Simulation summary

- Hf4NiSi (101) (P4/mcc, tetragonal), 6.0 Å thick layer: HSE06 hybrid DFT work function 3.62 eV
- CrIr4, (110)-cut slab, t_film ≈ 8 Å, surface ∥ parent {210}_cubic, outermost Ir → Ni: DFT-LDA (remark: doubtful) work function 5.17 eV
- Fe7Co (P-6m2), (11-20) surface, 4.9 Å film: DFT (PBEsol) (remark: doubtful) work function 4.59 eV
- Ca3Ag3AsSb2 (10-10) (P-62m, hexagonal), 19.0 Å thick layer: SCAN+rVV10 work function 3.07 eV
- MgPd6Ga8, (10-11)-cut slab, approximately 12 Å thick, indexed in the unit cell of the ordered structure: HSEsol work function 4.54 eV
- SrMg2Rh (Cmcm), (001) surface, 16.0 Å film: r2SCAN meta-GGA work function 3.32 eV
- Sr2YS3 (11-20) (P-3m1, trigonal), 8.1 Å thick layer: r2SCAN+D3(BJ) work function 2.01 eV
- Ru5Rh (100) (C2/m, monoclinic), 14.1 Å thick layer: TM work function 4.66 eV
- Zr3Sn (111) (Pm-3m, cubic), 10.2 Å thick layer: r2SCAN meta-GGA work function 4.15 eV
- TiMo2 (I4/mmm), (110) surface, 4.4 Å film: MVS work function 4.51 eV
- Ta2WCo9 (0001) (P-3m1, trigonal), 18.6 Å thick layer: vdW-DF3-opt1 work function 5.19 eV
- Fe4Co3, (001)-cut slab, t_film ≈ 10 Å, surface ∥ parent {100}_cubic, outermost Fe → Cr: HSE06 hybrid DFT work function 4.29 eV
- TaPt5 (010) (Cmmm, orthorhombic), 17.7 Å thick layer: r2SCAN+SOC work function 4.90 eV
- La3Pt2Cu4, (001) film, about 8 Å thick ({10-11} on the underlying hexagonal axes), with Ni for the outermost Cu: vdW-DF work function 2.57 eV
- Hf3Pt2PdZnIn2, (010)-cut slab, film thickness ca. 13 Å, Miller–Bravais indices {10-10} in the hexagonal parent, Tl substitution at the outermost In positions: DFT (PBEsol) work function 4.27 eV
- La6CN2 (110) (P-1, triclinic), 6.2 Å thick layer: DFT (PBEsol) work function 2.64 eV
- Zr2CoSi (010) (Pmc21, orthorhombic), 5.3 Å thick layer: r2SCAN meta-GGA work function 4.31 eV
- ZrMoS2Te2 (Cm, monoclinic), nanosheet, 1-layer slab: rVV10 (remark: doubtful) work function 5.77 eV
- YPt3As (100) (I4mm, tetragonal), 8.0 Å thick layer: DFT-LDA work function 4.05 eV
- Zr4C2SbS (11-20) (P-6m2, hexagonal), 6.8 Å thick layer: vdW-DF2 work function 3.50 eV
- La3RuSn, (010) film, about 7 Å thick (on the ordered crystal's own axes): r2SCAN meta-GGA work function 2.15 eV
- Ru2CuAl6 (100) (C2/m, monoclinic), 16.7 Å thick layer: r2SCAN meta-GGA work function 3.99 eV
- BaNi2Si, (100)-cut slab, about 10 Å thick, with lanthanum in place of the outermost barium: DFT (PBEsol) work function 3.55 eV
- MgY2Ag (P4/mmm), (110) surface, 5.2 Å film: r2SCAN+SOC work function 3.59 eV
- MnAl (110) (Pm-3m, cubic), 6.2 Å thick layer: r2SCAN meta-GGA work function 4.58 eV
- Ta6Nb (10-11) (R-3, rhombohedral), 8.2 Å thick layer: HSE12s work function 3.96 eV
- BaInGe (P3m1), (11-20) surface, 4.6 Å film: mBEEF work function 3.29 eV
- Pt5Sn (010) (Cmmm, orthorhombic), 11.9 Å thick layer: r2SCAN meta-GGA work function 5.43 eV
- CaBSi (11-20) (P-6m2, hexagonal), 10.6 Å thick layer: WC work function 3.37 eV
- Hf2Ir (001) (I4/mmm, tetragonal), 20.8 Å thick layer: DFT (PBEsol) work function 4.24 eV
- PtCuAl (F-43m), (110) surface, 6.1 Å film: r2SCAN meta-GGA work function 4.54 eV
- HfZrTi2N4 (P4mm), (110) surface, 4.4 Å film: MS-B86bl work function 2.51 eV